Simulation summary

DFT-PBEsol predicts that VCo2Si3 in #160 has a formation energy of -0.6 eV atom⁻¹.

PET-OMAD-S (machine-learned potential) gives LaAlTeSe in #6 (superlattice with 1/1 periodicity) a formation energy of -1.1 eV atom⁻¹.